DFT results

Li₄EuN₂ (I4₁/amd) by r2SCAN+U -> mean spins with what they induce (Eu) 7 μB
Na$_{2}$Co(NO$_{3}$)$_{4}$ (P2$_{1}$/c, no. 14) by r2SCAN+U -> hole mass (at 2° from a) 24 m_e
Ca2CoIr3Ge4 (P-4m2) by DFT (r2SCAN) -> elastic constant (C11) 164 GPa, elastic constant (C12) 102 GPa, elastic constant (C13) 116 GPa, elastic constant (C33) 188 GPa, elastic constant (C44) 46.5 GPa, elastic constant (C66) 47.4 GPa
CsIn$_{2}$TiBr$_{6}$ (Cm, no. 8) by r2SCAN+U+rVV10 -> electron mass (along b) 12 m_e, electron mass (at 2° from c) 48 m_e
Y$_{8}$Ge$_{5}$Bi (I$\bar{4}$, no. 82) by DFT (r2SCAN) -> electrons per atom (filled shells, Y 4d) 2.0, band centre from the Fermi level (filled shells, Y 4d) -2.42 eV, electrons per atom (filled shells, Ge 4s) 1.4, band centre from the Fermi level (filled shells, Ge 4s) -8.46 eV, electrons per atom (filled shells, Ge 4p) 3.3, band centre from the Fermi level (filled shells, Ge 4p) -2.18 eV
USe₂Br (Cmcm) by r2SCAN+rVV10 -> nearest neighbours (U–Se) 2.83 Å, nearest neighbours (U–Br) 2.87 Å
La$_{4}$GeSb$_{2}$Se (P2/m, no. 10) by r2SCAN+rVV10 -> permittivity at 633 nm (ε1) 6.2, permittivity at 633 nm (ε2) 8.3
CaLa$_{3}$Ir$_{8}$ (R3m, no. 160) by DFT (r2SCAN) -> formation energy -0.72 eV per atom
CoV$_{3}$O$_{8}$ (Iba2, no. 45) by r2SCAN+U -> mean Bader basin volume (Co) 9.1 Å³, mean Bader basin volume (V) 7.3 Å³, mean Bader basin volume (O) 14.4 Å³
Ba$_{3}$In$_{2}$Ga$_{3}$ (P6$_{3}$/mmc, no. 194) by DFT (r2SCAN) -> volume 30.6 Å³ per atom
MoPd$_{12}$Ga$_{3}$ (P4/mmm, no. 123) by DFT (r2SCAN) -> site moments (Mo) 0.49 μB
Tl$_{2}$SnCl$_{5}$F (I4mm, no. 107) by r2SCAN+rVV10 -> nearest neighbours (Sn–F) 1.97 Å, nearest neighbours (Sn–Cl) 2.42 Å, nearest neighbours (Tl–Cl) 3.41 Å
ordered LaBr$_{0.5}$Cl$_{2.5}$ (Pm, no. 6) by r2SCAN+rVV10 -> hole mass (at 3° from [101]) 1.8 m_e, hole mass (along b) 1.9 m_e, hole mass (at 4° from [10−1]) 12 m_e
ordered Ba$_{0.5}$Sr$_{0.5}$RhGe (P4mm, no. 99) by r2SCAN+rVV10 -> wavelength (dip in reflectance) 480 nm, reflectance (dip in reflectance) 31 %
La2AgAlS5 (Cmc21) by DFT (r2SCAN) -> mean Bader basin volume (Ag) 18.4 Å³, mean Bader basin volume (La) 20.6 Å³, mean Bader basin volume (Al) 5.3 Å³, mean Bader basin volume (S) 26.8 Å³
Sc8PTe3S3 (R-3m) by DFT (r2SCAN) -> mean interband ε2 from 800 to 2500 nm 23
CaMnOS (P6$_{3}$mc, no. 186) by DFT (r2SCAN) -> field gradient Vzz (Ca) 4.03 ×10²¹ V/m², field gradient's asymmetry (Ca) 0.01, quadrupole coupling size (Ca) 3.97 MHz, highest NQR line (Ca) 0.851 MHz, field gradient Vzz (Mn) -6.97 ×10²¹ V/m², field gradient's asymmetry (Mn) 0.12
Ba$_{5}$P$_{2}$ (C2/c, no. 15) by r2SCAN+rVV10 -> electrons per atom (filled shells, Ba 5p) 6.0, band centre from the Fermi level (filled shells, Ba 5p) -14.51 eV, electrons per atom (filled shells, P 3p) 4.9, band centre from the Fermi level (filled shells, P 3p) -2.34 eV
Hf$_{3}$Pd (P4/mmm, no. 123) by DFT (r2SCAN) -> shear modulus 51.0 GPa, Young's modulus 135 GPa, Poisson ratio 0.32, density 13.4 g/cm³, hydrostatic bulk modulus 128 GPa, universal anisotropy index 2.0
SmHP$_{4}$O$_{12}$ (P$\bar{1}$, no. 2) by r2SCAN shifted to the HSE06 gap -> refractive index at 589 nm (at 51° from c) 1.59, refractive index at 589 nm (at 46° from a) 1.59, refractive index at 589 nm (at 47° from c) 1.62
LaGaSb$_{2}$ (P6/mmm, no. 191) by r2SCAN+rVV10 -> electrons per atom (filled shells, Ga 4p) 2.0, electrons per atom (filled shells, Sb 5s) 1.6, band centre from the Fermi level (filled shells, Sb 5s) -8.91 eV, electrons per atom (filled shells, Sb 5p) 3.4, band centre from the Fermi level (filled shells, Sb 5p) -2.27 eV
NaPu₂F₆ (I4/mmm) by r2SCAN+U -> formation energy -3.75 eV per atom
LaCeS₂F₂ (P4mm) by DFT (r2SCAN) -> other spins edge below the valence band top 1.46 eV, other spins edge above the conduction band bottom 0.11 eV
Ba3Ag4Sn4 (Immm) by DFT (r2SCAN) -> unscreened plasma energy of free electrons 3.33 eV, least unscreened plasma energy over polarisations 2.83 eV, lowest plasmon 10.21 eV, plasmonic quality −ε1/ε2 at 633 nm 0.12, sunlight absorbed by an opaque piece 51 %, daylight through a 10 nm film 44 %
PdCuAgAu (P4mm, no. 99) by DFT (r2SCAN) -> electrons per atom (filled shells, Au 5d) 9.8, band centre from the Fermi level (filled shells, Au 5d) -4.54 eV
Tl$_{2}$Cd$_{3}$Br$_{8}$ (C2/m, no. 12) by r2SCAN+rVV10 -> theoretical least direct gap 3.41 eV, theoretical band gap with spin-orbit coupling 3.10 eV
ZrTaC$_{2}$ (R$\bar{3}$m, no. 166) by DFT (r2SCAN) -> wavelength (dip in reflectance) 580 nm, reflectance (dip in reflectance) 25 %
Y$_{6}$CuBi$_{2}$ (P$\bar{6}$2m, no. 189) by r2SCAN+rVV10 -> quadrupole coupling size (Bi) 62.2 MHz, highest NQR line (Bi) 10.4 MHz
ordered Au$_{7}$Sb$_{0.5}$As$_{0.5}$ (Amm2, no. 38) by DFT (r2SCAN) -> electrons per atom (filled shells, Au 5d) 9.8, band centre from the Fermi level (filled shells, Au 5d) -4.30 eV, electrons per atom (filled shells, Sb 5s) 1.9, band centre from the Fermi level (filled shells, Sb 5s) -9.29 eV, electrons per atom (filled shells, Sb 5p) 3.3, band centre from the Fermi level (filled shells, Sb 5p) -4.55 eV
C13H14O2S2 (P-1) by r2SCAN+rVV10 -> nearest neighbours (C–H) 1.08 Å, nearest neighbours (C–O) 1.23 Å, nearest neighbours (C–C) 1.37 Å, nearest neighbours (C–S) 1.74 Å
C$_{10}$H$_{8}$BrN (P2$_{1}$/c, no. 14) by r2SCAN+rVV10 -> field gradient Vzz (N) -7.97 ×10²¹ V/m², field gradient's asymmetry (N) 0.36, quadrupole coupling size (N) 3.94 MHz, highest NQR line (N) 3.31 MHz, field gradient Vzz (Br) 72.8 ×10²¹ V/m², field gradient's asymmetry (Br) 0.12
TiCoGe (P$\bar{6}$2m, no. 189) by DFT (r2SCAN) -> absorption of a small sphere in water (400 to 700 nm) 8.0 μm²/μm³, absorption of a small sphere in water (700 to 1350 nm) 2.3 μm²/μm³